First-principles data

crystal  functional  remark  result
cubic Mo3Ge (111) deposited on trigonal HfS2 (0001)  r2SCAN+rVV10  this method failed a lab check: work of separation  work of separation per unit area 1.70 J/m²
tetragonal HfSiS (001) deposited on orthorhombic ThS2 (001)  r2SCAN+rVV10  this method failed a lab check: work of separation  work of separation per unit area 0.60 J/m²
cubic Bi2Sn2O7 (110) deposited on cubic ZnS (110)  r2SCAN+rVV10  -  work of separation per unit area 0.68 J/m²; shortest interatomic distance across the interface 1.98 Å; dipole potential step across the interface -0.44 eV
orthorhombic WP2 (010) deposited on cubic MgSe2 (100)  r2SCAN+rVV10  this method failed a lab check: work of separation  work of separation per unit area 0.46 J/m²
cubic GaSb (100) deposited on cubic LiI (100)  r2SCAN+rVV10  -  work of separation per unit area 0.42 J/m²; shortest interatomic distance across the interface 2.99 Å; dipole potential step across the interface 0.39 eV
tetragonal NbP (101) deposited on cubic BeS (110)  r2SCAN+rVV10  this method failed a lab check: work of separation  work of separation per unit area 0.63 J/m²
triclinic HfZrO4 (001) [baddeleyite (001)] deposited on orthorhombic TlF (100)  r2SCAN+rVV10  -  work of separation per unit area 0.51 J/m²; shortest interatomic distance across the interface 2.94 Å; dipole potential step across the interface 1.03 eV
rhombohedral Sb (0001) deposited on hexagonal Mn5Ge3 (0001)  r2SCAN+rVV10  -  work of separation per unit area 1.28 J/m²; shortest interatomic distance across the interface 2.76 Å; ΔΦ (Sb relative to Mn5Ge3) 0.30 eV
cubic LuNiSb (110) deposited on tetragonal InGaSb2 (100) [zincblende (110)]  r2SCAN+rVV10  -  work of separation per unit area 1.89 J/m²; shortest interatomic distance across the interface 2.61 Å; dipole potential step across the interface -0.34 eV
cubic SnTe (111) deposited on hexagonal BN (0001)  r2SCAN+rVV10  -  work of separation per unit area 0.20 J/m²; shortest interatomic distance across the interface 3.46 Å; dipole potential step across the interface 0.28 eV
Ir(001) on Ni2B(101) (CuAl2 structure)  r2SCAN+rVV10  -  interface separation energy 4.99 J/m²; work of adhesion (capped at twice the metal surface energy) 4.99 J/m²; contact angle (CA) 66 deg; metal–substrate distance 1.59 Å
cubic LaMg (110) deposited on hexagonal InN (11-20)  r2SCAN+rVV10  this method failed a lab check: work of separation  work of separation per unit area 2.42 J/m²
hexagonal Be (0001) deposited on tetragonal CuAlSe2 (110)  r2SCAN+rVV10  this method failed a lab check: work of separation  work of separation per unit area 0.83 J/m²
tetragonal MgF2 (101) deposited on grossite CaAl4O7 (100)  r2SCAN+rVV10  -  work of separation per unit area 0.94 J/m²; shortest interatomic distance across the interface 1.85 Å; dipole potential step across the interface 1.44 eV
cubic YZn (111) deposited on trigonal Sb2Te (0001)  r2SCAN+rVV10  -  work of separation per unit area 2.59 J/m²; shortest interatomic distance across the interface 2.61 Å; ΔΦ (YZn relative to Sb2Te) -1.88 eV
full-Heusler Co2MnAl (111) deposited on trigonal HfTe2 (0001)  r2SCAN+rVV10  -  work of separation per unit area 2.06 J/m²; shortest interatomic distance across the interface 2.53 Å; ΔΦ (Co2MnAl relative to HfTe2) -0.64 eV
Fm-3m TiC(100) on R3c ZnSnO3(11-20)  r2SCAN+rVV10  this method failed a lab check: work of separation  work of separation per unit area 1.84 J/m²
tetragonal Ti2N (111) deposited on TiSi2 (111) (Fddd)  r2SCAN+rVV10  -  work of separation per unit area 3.33 J/m²; shortest interatomic distance across the interface 1.87 Å; ΔΦ (Ti2N relative to TiSi2) -0.27 eV
Pnma SrRuO3(010) on P-4m2 AlGaAs2(001) [zincblende (100)]  r2SCAN+rVV10  this method failed a lab check: work of separation  work of separation per unit area 1.96 J/m²
trirutile-type MgTa2O6 (101) deposited on PuBr3-type DyCl3 (010)  r2SCAN+rVV10  -  work of separation per unit area 0.26 J/m²; shortest interatomic distance across the interface 2.55 Å; dipole potential step across the interface 0.39 eV
Fm-3m Fe3Si(110) on I4/mcm Fe2B(101)  r2SCAN+rVV10  -  work of separation per unit area 4.12 J/m²; shortest interatomic distance across the interface 2.10 Å; ΔΦ (Fe3Si relative to Fe2B) 0.56 eV
P4/nmm PrSF(001) on F-43m ZnS(110)  r2SCAN+rVV10  -  work of separation per unit area 0.21 J/m²; shortest interatomic distance across the interface 2.79 Å; dipole potential step across the interface -0.36 eV
Pca21 ZrO2(110) on F-43m AlSb(110)  r2SCAN+rVV10  -  work of separation per unit area 1.12 J/m²; shortest interatomic distance across the interface 1.77 Å; dipole potential step across the interface -1.87 eV
P63/mmc V2AlC(0001) on Pnma NiSi(111)  r2SCAN+rVV10  -  work of separation per unit area 5.06 J/m²; shortest interatomic distance across the interface 2.37 Å; ΔΦ (V2AlC relative to NiSi) 0.16 eV